Simulation summary

The reaction O-H* + Zr(NEtMe)4 → O-Zr(NEtMe)3* + HNEtMe (first ligand exchange) on hydroxylated monoclinic ZrO2(-111), with 4.5 bridging OH per nm² (1.33 nm² cell) was studied in r2SCAN+rVV10, where its change in the pre-reaction adsorption energy on including ZPE equals 0.02 eV and its zero-point vibrational contribution to the energy of reaction, from isolated reactants to isolated products equals 0.02 eV.
Within r2SCAN+rVV10, the reaction GeH4(g) + H* → GeH3* + H2(g) (exchange with a surface group; the molecule's Ge atom gives one of its own H atoms to the leaving group, and takes the surface's) at a surface Ge atom on H-terminated Ge(110) (1.36 nm² surface cell) is found to have a change in the pre-reaction adsorption energy on including ZPE of 0.02 eV and a zero-point vibrational contribution to the energy of reaction, from isolated reactants to isolated products of -0.10 eV.